DFT results

r2SCAN ΔSCF on r2SCAN+rVV10 geometries run on a-Al2O3 with F coverage of 7.2 nm⁻², O atom (bonded to H and C; donating an H bond to F) of intact adsorbed acetic acid, coverage 0.90 per nm² (remark: not checked against measurements; one small patch, and a learned potential made the glass; the surface is metastable, as it has a lower form) finished: XPS chemical shift of O 1s vs. O bonded to H and C in the free AcOH molecule = 1.02 eV, initial-state part of the O 1s shift (relative to O bonded to H and C in gaseous AcOH) = 2.10 eV, final-state (screening) part of the O 1s shift (relative to O bonded to H and C in gaseous AcOH) = -1.08 eV
r2SCAN ΔSCF run on amorphous In-Ga oxide (In:Ga = 1:2), O atom (neighbours Ga at 1.81 Å (which has 4 O), In at 2.10 Å (6 O), In at 2.11 Å (6 O); 3.83 Å from the defect) at an O vacancy (charge +2; the missing O was bonded to 1 In and 2 Ga; nearest metals Ga at 1.8 Å, Ga at 2.2 Å, In at 2.7 Å, Ga at 3.5 Å and Ga at 3.5 Å) (remark: not checked against measurements; a learned potential made the glass; includes a lasting rearrangement of the glass; without the cell's charged background, about 0.2 eV higher per unit of positive charge) finished: XPS chemical shift ΔE_b of the O 1s level relative to its mean in the defect-free film = -0.50 eV
HSE06 ΔSCF on r2SCAN geometries run on wurtzite ZnO, complex formed by an O vacancy and S incorporated on the O sublattice, charge 0, atom: O with 4 Zn at 1.96 to 1.97 Å, 3.3 Å from the defect (remark: such values missed their lab check) finished: binding-energy shift of the O 1s photoemission peak from its position in the defect-free material = -0.07 eV
r2SCAN ΔSCF run on amorphous indium-gallium oxide (2:1 In:Ga), O atom (neighbours Ga at 1.88 Å (which has 4 O), Ga at 1.90 Å (4 O), In at 2.13 Å (5 O); 2.63 Å from the defect) at interstitial H (charge -1; as H on metal; nearest metals In at 1.9 Å, Ga at 2.4 Å, In at 2.6 Å, Ga at 2.9 Å and In at 3.0 Å) (remark: not checked against measurements; a learned potential made the glass; usually not the lowest form at this charge; without the cell's charged background, about 0.2 eV higher per unit of positive charge) finished: XPS chemical shift ΔE_b of the O 1s level relative to its mean in the defect-free film = 0.08 eV
LAK ΔSCF on r2SCAN geometries run on a-InGaZnO4 (low density, 5.24 g/cc), O atom (neighbours Ga at 1.83 Å (which has 4 O), Ga at 1.85 Å (4 O), Zn at 1.94 Å (4 O)), defect-free, quenched sample 6 (remark: not checked against measurements; a learned potential made the glass) finished: XPS chemical shift ΔE_b of the O 1s level relative to its mean in the defect-free film = 0.21 eV
HSE06 ΔSCF run on amorphous SiO2 with a monoclinic HfO2(001) overlayer, O atom (bonded to 2 Si at 1.59 to 1.79 Å with an angle of 134°; 2.3 Å from the defect's centre; 4.1 Å into the amorphous SiO2 from the interface) at interstitial H (charge -1; 5.2 Å into the amorphous SiO2 from the interface) in a stack (remark: atoms' shifts narrowly missed their lab check; one small model of the interface; includes this model's interface dipole) finished: shift in the oxygen 1s binding energy from its average in the interior of the monoclinic HfO2 in the structure without the defect = -0.71 eV
r2SCAN ΔSCF on r2SCAN+rVV10 geometries run on α-cristobalite SiO2(101) with 4.9 Q³ silanols/nm², O atom (in Cl3H2Hf2O3; bonded to H and Hf; accepting an H bond from O) of the adsorbed product of the step Hf-O-H* + HfCl4 → Hf-O-HfCl3* + HCl (earlier: HfCl4 binds at O-H and loses Cl as HCl, then H2O replaces the grafted group's Cl with OH, releasing HCl (three times)), coverage 0.61 per nm² (remark: not checked against measurements; the product may have lower forms) finished: O 1s BE shift from O with 2 bonded H neighbors in H2O vapor = -1.73 eV, O 1s initial-state shift vs. O bound to 2 H in H2O(g) = 0.84 eV, O 1s BE shift due to final-state effects, referenced to O with 2 bonded H neighbors in H2O vapor = -2.57 eV
PBEsol ΔSCF on HSE06+D3(BJ) geometries run on SiO2 (amorphous) on MoS2 (monolayer), O atom (bonded to 2 Si at 1.62 to 1.63 Å with an angle of 124°; 6.4 Å into the amorphous SiO2 from the interface) in a stack (remark: atoms' shifts narrowly missed their lab check; one small model of the interface) finished: ΔE_B(O 1s) referenced to the average line position inside the a-SiO2 layer = -0.06 eV, initial-state (IS) term of the O 1s core-level shift (CLS) with the mean line inside the amorphous SiO2 taken as zero = -0.08 eV, total minus initial-state O 1s core-level shift (both relative to the mean line inside the amorphous SiO2) = 0.02 eV
RPBE ΔSCF on r2SCAN+rVV10 geometries run on bare (110) face of NiAl, O atom (in C3NiO3; bonded to C; O-C 1.17 Å; one of 2 alike) of reacted Ni(CO)4 (split into C3NiO3 (on Al and Ni) and CO (on Ni)), coverage 1.08 per nm² (remark: not checked against measurements; other products may be lower) finished: O 1s CLS vs. C-bonded O in gas-phase Ni(CO)4 (WF of the adsorbate-free surface added) = -4.11 eV
LAK ΔSCF on r2SCAN geometries run on amorphous gallium-zinc oxide (1:5 Ga:Zn), O atom (of a hydroxyl; neighbours Zn at 2.01 Å (which has 4 O), Zn at 2.09 Å (4 O), Zn at 2.18 Å (4 O); H at 0.969 Å; 0.97 Å from the defect) at interstitial H (charge +1; as a hydroxyl; nearest metals Zn at 2.6 Å, Zn at 2.7 Å, Zn at 2.8 Å, Zn at 3.0 Å and Zn at 3.0 Å) (remark: a learned potential made the glass; includes a lasting rearrangement of the glass; without the cell's charged background, about 0.2 eV higher per unit of positive charge) finished: XPS chemical shift ΔE_b of the O 1s level relative to its mean in the defect-free film = 1.72 eV
r2SCAN ΔSCF run on beta-Ga2O3 (space group C2/m), complex formed by the H interstitial and N incorporated on the O sublattice, charge 0, on the O site with 3 Ga at 1.84 to 1.94 Å, atom: O with 3 Ga at 1.86 to 1.98 Å, 1.7 Å from the defect (remark: such values missed their lab check) finished: O 1s binding energy shift with respect to the corresponding site in the pristine bulk = 0.20 eV, ΔE_B(O 1s) relative to the perfect-crystal O site average = 0.33 eV, initial-state term of ΔE_B(O 1s) (defective minus perfect crystal, same site) = 0.30 eV, final-state relaxation contribution to the O 1s BE shift from the perfect-lattice value at the same site = -0.10 eV
r2SCAN ΔSCF run on beta-Si3N4, complex formed by the O interstitial and P incorporated on the Si sublattice, charge -1, atom: O with 1 P at 1.49 Å, part of the defect (remark: such values missed their lab check) finished: O 1s binding energy minus that of oxygen substituting for nitrogen in charge state +1 = -4.59 eV, initial-state O 1s binding-energy shift with respect to the O_N defect with charge +1 = -4.65 eV, final-state screening term in ΔE_B(O 1s) relative to O_N(q = +1) = 0.06 eV